{"compound": "otherwise H-terminated 4H-SiC(0001)", "system": "reaction Cl* + H* → HCl(g) (recombinative desorption) at two neighbouring top atoms (Si-Cl and Si-H), surface cell area 0.98 nm²", "method": "r2SCAN+rVV10", "remark": "its electronic state is in doubt", "zero-point vibrational contribution to the energy of reaction to the separated products [eV]": -0.11}
{"compound": "the aqueous cleavage of the Si-O bond of Si(OH)F2-OSi(OH)3 (a cluster model of SiO2) by HF2⁻ with NH4⁺", "system": "3 further explicit waters, etchant at 1 mol/L, its parts already together, a second alternative to the lowest path found, associative path", "method": "ωB97M-V/SMD//B3LYP-D4", "remark": "this method missed its lab check", "free energy of activation ΔG_act (25 °C, max. rise from reactants or any prior minimum) [kJ/mol]": 38.2}
{"compound": "amorphous InGaZnO4 (cooled at 3 K/ps)", "system": "O atom (bonded to 2 In and 1 Ga; 2.90 Å from the defect) at an O vacancy holding one H (charge +1; as H on metal; the missing O was bonded to 3 In and 1 Zn; nearest metals Zn at 2.0 Å, In at 2.0 Å, In at 2.7 Å, In at 3.1 Å and Ga at 3.3 Å)", "method": "r2SCAN meta-GGA", "remark": "such values missed their lab check; a learned potential made the glass", "electric quadrupole coupling constant C_Q of the O-17 nucleus [MHz]": 5.87, "electric field gradient asymmetry parameter": 0.37}
{"compound": "otherwise H-covered Si0.75Ge0.25(001)-2×1, strained to the lattice of Si (−1.0%)", "system": "reaction Ge2H6(g) → GeH3* + GeH3* (dissociative adsorption) at the two atoms of one dimer (bare Ge and bare Ge), 2.36 nm² cell", "method": "transition-state theory on rev-vdW-DF2//r2SCAN+rVV10", "remark": "r2SCAN+rVV10 missed its lab check on barriers; one random arrangement of the alloy", "log10 of the number of barrier crossings per second per free site from the gas at 1 Torr, 400 °C": -1.5, "log10 of the number of barrier crossings per second per free site from the gas at 1 Torr, 600 °C": -0.7, "log10 of the number of barrier crossings per second per free site from the gas at 1 Torr, 800 °C": -0.1, "log10 of the number of barrier crossings per second per free site from the gas at 1 Torr, 1000 °C": 0.3, "log k (base 10, s⁻¹) referenced to the adsorbed state, T = 400 °C": 6.3, "log k (base 10, s⁻¹) referenced to the adsorbed state, T = 600 °C": 7.8}